Relaxed structures from a DFT study of cyclo[CH2CH2CH2CH2CH2] adsorbed on Al/Cu-terminated θ-CuAl2(101)

They can include metastable forms and reference structures, such as a clean host or a free molecule. Learned potentials proposed many of the starting structures, and made any amorphous part.

A slab (Al48C5Cu24H10), relaxed in rev-vdW-DF2 with the first 30 atoms held:
87
Lattice="12.0884 0 0 -3.0221 11.6434 0 0 0 25" pbc="T T F"
Al 3.979 2.763 6
Al 10.023 2.763 6
Al 0.957 6.644 6
Al 7.001 6.644 6
Al -2.065 10.525 6
Al 3.979 10.525 6
Cu 0 1.254 6.348
Cu 6.044 1.254 6.348
Cu 3.022 5.135 6.348
Cu 9.066 5.135 6.348
Cu 0 9.016 6.348
Cu 6.044 9.016 6.348
Al 0.957 3.626 6.696
Al 7.001 3.626 6.696
Al 3.979 7.507 6.696
Al 10.023 7.507 6.696
Al 0.957 11.388 6.696
Al 7.001 11.388 6.696
Al 2.065 1.235 7.896
Al 8.11 1.235 7.896
Al -0.957 5.116 7.896
Al 5.088 5.116 7.896
Al 2.065 8.997 7.896
Al 8.11 8.997 7.896
Cu 3.022 3.607 8.244
Cu 9.066 3.607 8.244
Cu 0 7.488 8.244
Cu 6.044 7.488 8.244
Cu 3.022 11.369 8.244
Cu 9.066 11.369 8.244
Al 5.068 2.082 8.589
Al 11.115 2.082 8.592
Al 2.052 5.965 8.591
Al 8.093 5.964 8.591
Al -0.973 9.846 8.591
Al 5.071 9.846 8.591
Al 0.97 3.565 9.756
Al 7.009 3.566 9.751
Al 3.991 7.447 9.759
Al 10.032 7.45 9.753
Al 0.968 11.328 9.758
Al 7.012 11.327 9.758
Cu 3.009 2.042 10.15
Cu 9.054 2.043 10.149
Cu -0.011 5.924 10.145
Cu 6.032 5.925 10.149
Cu 3.009 9.804 10.149
Cu 9.053 9.806 10.149
Al 0.969 0.492 10.506
Al 7.008 0.49 10.502
Al 3.987 4.375 10.505
Al 10.034 4.375 10.509
Al 0.967 8.257 10.506
Al 7.009 8.257 10.507
Al 11.093 1.992 11.645
Al 8.072 5.878 11.649
Al 5.042 1.994 11.652
Al 2.025 5.878 11.652
Al -0.999 9.755 11.653
Al 5.045 9.757 11.653
Cu 3.044 0.423 12.034
Cu 9.088 0.424 12.034
Cu 0.028 4.308 12.028
Cu 6.067 4.307 12.03
Cu 3.045 8.187 12.034
Cu 9.086 8.189 12.035
Al 1.664 2.516 12.348
Al 7.693 2.505 12.328
Al -1.342 6.421 12.332
Al 4.69 6.401 12.347
Al 1.667 10.282 12.347
Al 7.709 10.283 12.349
H 9.789 3.773 14.217
H 7.457 5.097 14.85
H 6.965 2.873 15.325
C 9.932 3.769 15.317
H 9.071 1.736 15.37
H 9.662 5.967 15.36
H 11.01 3.639 15.497
C 7.836 4.819 15.851
C 9.354 5.06 15.904
C 9.068 2.671 15.954
C 7.653 3.295 16.076
H 7.281 5.428 16.579
H 9.69 5.174 16.949
H 9.465 2.427 16.953
H 7.21 3.081 17.059

A slab (Al48C5Cu24H10), relaxed in rev-vdW-DF2 with the first 30 atoms held:
87
Lattice="12.0884 0 0 -3.0221 11.6434 0 0 0 25" pbc="T T F"
Al 3.979 2.763 6
Al 10.023 2.763 6
Al 0.957 6.644 6
Al 7.001 6.644 6
Al -2.065 10.525 6
Al 3.979 10.525 6
Cu 0 1.254 6.348
Cu 6.044 1.254 6.348
Cu 3.022 5.135 6.348
Cu 9.066 5.135 6.348
Cu 0 9.016 6.348
Cu 6.044 9.016 6.348
Al 0.957 3.626 6.696
Al 7.001 3.626 6.696
Al 3.979 7.507 6.696
Al 10.023 7.507 6.696
Al 0.957 11.388 6.696
Al 7.001 11.388 6.696
Al 2.065 1.235 7.896
Al 8.11 1.235 7.896
Al -0.957 5.116 7.896
Al 5.088 5.116 7.896
Al 2.065 8.997 7.896
Al 8.11 8.997 7.896
Cu 3.022 3.607 8.244
Cu 9.066 3.607 8.244
Cu 0 7.488 8.244
Cu 6.044 7.488 8.244
Cu 3.022 11.369 8.244
Cu 9.066 11.369 8.244
Al 5.072 2.083 8.592
Al 11.117 2.084 8.591
Al 2.049 5.964 8.591
Al 8.094 5.964 8.591
Al -0.975 9.844 8.589
Al 5.07 9.845 8.591
Al 0.968 3.566 9.758
Al 7.011 3.568 9.756
Al 3.989 7.445 9.756
Al 10.034 7.447 9.758
Al 0.963 11.329 9.752
Al 7.013 11.328 9.754
Cu 3.01 2.043 10.148
Cu 9.055 2.043 10.146
Cu -0.013 5.923 10.149
Cu 6.032 5.923 10.148
Cu 9.054 9.804 10.148
Cu 3.008 9.806 10.15
Al 0.965 0.494 10.506
Al 7.009 0.496 10.508
Al 3.988 4.374 10.507
Al 10.032 4.376 10.506
Al 0.963 8.254 10.503
Al 7.014 8.252 10.507
Al 5.052 9.757 11.635
Al 5.046 1.995 11.656
Al 11.09 1.997 11.652
Al 2.024 5.876 11.652
Al 8.067 5.875 11.654
Al -1.002 9.756 11.651
Cu 3.041 0.427 12.033
Cu 9.094 0.427 12.028
Cu 0.023 4.307 12.034
Cu 6.065 4.306 12.035
Cu 3.043 8.188 12.031
Cu 9.088 8.186 12.035
Al 1.667 2.521 12.347
Al 7.719 2.53 12.34
Al -1.355 6.401 12.347
Al 4.688 6.401 12.345
Al 1.649 10.276 12.331
Al 7.714 10.283 12.344
H 3.664 11.465 14.229
H 5.451 9.29 14.647
H 3.282 8.562 14.98
H 5.926 11.583 15.206
C 3.72 11.528 15.335
H 1.826 10.396 15.486
H 6.47 0.914 15.615
C 5.106 9.577 15.657
C 3.624 9.149 15.85
C 5.121 11.111 15.792
C 2.816 10.462 15.967
H 5.786 9.086 16.368
H 3.489 8.51 16.734
H 5.266 11.402 16.846
H 2.641 10.712 17.026

A slab (Al48C5Cu24H10), relaxed in rev-vdW-DF2 with the first 30 atoms held:
87
Lattice="12.0884 0 0 -3.0221 11.6434 0 0 0 25" pbc="T T F"
Al 3.979 2.763 6
Al 10.023 2.763 6
Al 0.957 6.644 6
Al 7.001 6.644 6
Al -2.065 10.525 6
Al 3.979 10.525 6
Cu 0 1.254 6.348
Cu 6.044 1.254 6.348
Cu 3.022 5.135 6.348
Cu 9.066 5.135 6.348
Cu 0 9.016 6.348
Cu 6.044 9.016 6.348
Al 0.957 3.626 6.696
Al 7.001 3.626 6.696
Al 3.979 7.507 6.696
Al 10.023 7.507 6.696
Al 0.957 11.388 6.696
Al 7.001 11.388 6.696
Al 2.065 1.235 7.896
Al 8.11 1.235 7.896
Al -0.957 5.116 7.896
Al 5.088 5.116 7.896
Al 2.065 8.997 7.896
Al 8.11 8.997 7.896
Cu 3.022 3.607 8.244
Cu 9.066 3.607 8.244
Cu 0 7.488 8.244
Cu 6.044 7.488 8.244
Cu 3.022 11.369 8.244
Cu 9.066 11.369 8.244
Al 5.072 2.085 8.591
Al 11.116 2.084 8.592
Al 2.049 5.963 8.593
Al 8.092 5.963 8.589
Al -0.975 9.843 8.59
Al 5.074 9.846 8.59
Al 0.964 11.332 9.745
Al 0.968 3.565 9.76
Al 7.012 3.566 9.758
Al 3.991 7.446 9.757
Al 10.032 7.444 9.755
Al 7.012 11.329 9.758
Cu 3.01 2.045 10.149
Cu 9.054 2.043 10.149
Cu -0.012 5.924 10.15
Cu 6.032 5.924 10.15
Cu 3.014 9.804 10.142
Cu 9.054 9.806 10.15
Al 0.966 0.495 10.508
Al 7.011 0.495 10.505
Al 3.987 4.376 10.508
Al 10.032 4.374 10.505
Al 0.97 8.255 10.508
Al 7.011 8.256 10.506
Al -0.989 9.761 11.639
Al 5.046 1.994 11.653
Al 11.09 1.995 11.654
Al 2.023 5.877 11.656
Al 8.068 5.876 11.651
Al 5.047 9.759 11.652
Cu 3.046 0.429 12.031
Cu 9.089 0.425 12.034
Cu 0.023 4.306 12.036
Cu 6.066 4.306 12.034
Cu 3.048 8.19 12.03
Cu 9.093 8.188 12.03
Al 7.711 2.52 12.347
Al -1.362 6.394 12.345
Al 4.687 6.401 12.348
Al 1.692 10.311 12.316
Al 7.71 10.281 12.346
Al 1.665 2.518 12.351
H 0.371 8.264 14.365
H -1.519 10.175 14.541
H 0.304 11.487 15.248
H -1.848 7.914 15.389
H 1.97 9.775 15.358
C 0.33 8.305 15.472
C -1.311 10.045 15.621
H 0.753 7.36 15.843
C -1.117 8.552 15.912
C 1.086 9.548 15.977
C 0.044 10.701 15.974
H -2.159 10.49 16.161
H -1.219 8.357 16.994
H 1.456 9.369 16.998
H -0.001 11.184 16.962

A slab (Al48C5Cu24H10), relaxed in rev-vdW-DF2 with the first 30 atoms held:
87
Lattice="12.0884 0 0 -3.0221 11.6434 0 0 0 25" pbc="T T F"
Al 3.979 2.763 6
Al 10.023 2.763 6
Al 0.957 6.644 6
Al 7.001 6.644 6
Al -2.065 10.525 6
Al 3.979 10.525 6
Cu 0 1.254 6.348
Cu 6.044 1.254 6.348
Cu 3.022 5.135 6.348
Cu 9.066 5.135 6.348
Cu 0 9.016 6.348
Cu 6.044 9.016 6.348
Al 0.957 3.626 6.696
Al 7.001 3.626 6.696
Al 3.979 7.507 6.696
Al 10.023 7.507 6.696
Al 0.957 11.388 6.696
Al 7.001 11.388 6.696
Al 2.065 1.235 7.896
Al 8.11 1.235 7.896
Al -0.957 5.116 7.896
Al 5.088 5.116 7.896
Al 2.065 8.997 7.896
Al 8.11 8.997 7.896
Cu 3.022 3.607 8.244
Cu 9.066 3.607 8.244
Cu 0 7.488 8.244
Cu 6.044 7.488 8.244
Cu 3.022 11.369 8.244
Cu 9.066 11.369 8.244
Al 5.071 2.084 8.591
Al 11.115 2.083 8.591
Al 2.048 5.963 8.591
Al 8.091 5.963 8.59
Al -0.975 9.844 8.591
Al 5.073 9.846 8.591
Al 0.963 11.332 9.749
Al 0.967 3.565 9.757
Al 7.012 3.566 9.758
Al 3.991 7.446 9.753
Al 10.031 7.447 9.755
Al 7.013 11.328 9.759
Cu 3.009 2.043 10.149
Cu 9.053 2.042 10.149
Cu 6.032 5.922 10.148
Cu 3.01 9.805 10.146
Cu 9.054 9.805 10.149
Cu -0.014 5.926 10.152
Al 0.964 0.494 10.507
Al 7.01 0.495 10.505
Al 3.993 4.37 10.504
Al 10.03 4.374 10.503
Al 0.963 8.26 10.509
Al 7.011 8.255 10.506
Al 2.031 5.874 11.636
Al 5.049 9.759 11.647
Al 5.044 1.991 11.655
Al 11.089 1.996 11.652
Al 8.065 5.875 11.65
Al -0.999 9.759 11.656
Cu 3.037 0.429 12.034
Cu 9.09 0.425 12.034
Cu 0.021 4.307 12.031
Cu 6.067 4.303 12.034
Cu 3.048 8.19 12.027
Cu 9.088 8.188 12.034
Al 1.665 2.522 12.347
Al 7.71 2.517 12.347
Al -1.37 6.392 12.342
Al 4.687 6.395 12.341
Al 1.676 10.309 12.324
Al 7.712 10.282 12.347
H 0.778 7.695 14.208
H 1.619 5.545 14.784
H 3.23 8.59 14.794
C 0.746 7.499 15.299
H 3.793 6.342 15.358
C 1.593 6.252 15.629
H -0.313 7.39 15.578
H 1.177 9.643 15.629
C 2.936 8.315 15.826
C 3.008 6.784 15.993
C 1.454 8.651 16.023
H 1.156 5.704 16.477
H 3.607 8.856 16.509
H 3.261 6.524 17.032
H 1.198 8.639 17.096

A slab (Al48C5Cu24H10), relaxed in rev-vdW-DF2 with the first 30 atoms held:
87
Lattice="12.0884 0 0 -3.0221 11.6434 0 0 0 25" pbc="T T F"
Al 3.979 2.763 6
Al 10.023 2.763 6
Al 0.957 6.644 6
Al 7.001 6.644 6
Al -2.065 10.525 6
Al 3.979 10.525 6
Cu 0 1.254 6.348
Cu 6.044 1.254 6.348
Cu 3.022 5.135 6.348
Cu 9.066 5.135 6.348
Cu 0 9.016 6.348
Cu 6.044 9.016 6.348
Al 0.957 3.626 6.696
Al 7.001 3.626 6.696
Al 3.979 7.507 6.696
Al 10.023 7.507 6.696
Al 0.957 11.388 6.696
Al 7.001 11.388 6.696
Al 2.065 1.235 7.896
Al 8.11 1.235 7.896
Al -0.957 5.116 7.896
Al 5.088 5.116 7.896
Al 2.065 8.997 7.896
Al 8.11 8.997 7.896
Cu 3.022 3.607 8.244
Cu 9.066 3.607 8.244
Cu 0 7.488 8.244
Cu 6.044 7.488 8.244
Cu 3.022 11.369 8.244
Cu 9.066 11.369 8.244
Al 5.071 2.083 8.591
Al 11.117 2.083 8.591
Al 2.049 5.965 8.591
Al 8.093 5.966 8.591
Al -0.976 9.844 8.59
Al 5.071 9.845 8.592
Al 0.964 11.329 9.75
Al 0.968 3.567 9.757
Al 7.01 3.57 9.751
Al 3.99 7.447 9.758
Al 10.034 7.448 9.758
Al 7.013 11.328 9.758
Cu 3.008 2.044 10.147
Cu 9.055 2.043 10.145
Cu -0.014 5.922 10.149
Cu 6.031 5.926 10.149
Cu 3.009 9.806 10.15
Cu 9.052 9.805 10.15
Al 0.964 0.495 10.506
Al 7.011 0.495 10.509
Al 3.986 4.377 10.506
Al 10.032 4.375 10.506
Al 0.963 8.251 10.501
Al 7.009 8.256 10.507
Al 5.049 1.999 11.644
Al 11.09 1.996 11.653
Al 2.022 5.875 11.654
Al 8.066 5.874 11.653
Al -1.004 9.756 11.652
Al 5.045 9.757 11.651
Cu 3.045 0.428 12.029
Cu 9.091 0.427 12.03
Cu 0.021 4.306 12.034
Cu 6.063 4.309 12.033
Cu 3.043 8.186 12.033
Cu 9.087 8.186 12.034
Al 1.667 2.522 12.345
Al 7.726 2.544 12.33
Al -1.357 6.401 12.346
Al 4.686 6.402 12.348
Al 1.642 10.262 12.324
Al 7.706 10.279 12.349
H 6.418 0.046 14.167
H 3.721 0.909 14.963
H 5.729 2.21 15.138
H 1.016 10.276 15.18
C 6.58 0.17 15.258
H 7.659 0.334 15.402
H 3.302 9.634 15.53
C 5.704 1.315 15.781
C 4.293 0.694 15.882
C 3.017 10.588 16.002
C 1.489 10.807 16.027
H 3.718 1.115 16.718
H 6.062 1.622 16.778
H 1.029 10.401 16.939
H 3.418 10.578 17.029
